CdZnSnSe4 [I-4] / PBEsol+D3(BJ) / formation energy -0.43 eV/atom